Ta(NH$_2$)$_3$Br$_2$···NH$_3$ precursor complex on the gas-phase protolysis pathway to Ta(NH$_2$)$_4$Br + HBr, singlet state by ωB97X-D3(BJ) -> ΔS with respect to the free reactants at 298 K and 1 bar -141.8 J/(mol K), sum of Hirshfeld atomic charges Σq over the fragment from reactant 1 -0.24 e
freestanding HfO$_2$ membrane with (110) faces and 6 cation layers, derived from the tetragonal P42/nmc polymorph, orientation given for a 3.6 × 3.6 × 5.2 Å bulk cell, each surface with 1 NH in place of 1 O per 26 Å² by one-shot HSE06 on r2SCAN+rVV10 orbitals and geometries (remark: not checked against measurements; the film left that phase as it relaxed, and what it became depends on the search; the bare film was held to its symmetry) -> ΔE$_{rxn}$ of the bare slab with NH$_3$, evolving H$_2$O, per O exchanged for NH (negative if exothermic) -0.319 eV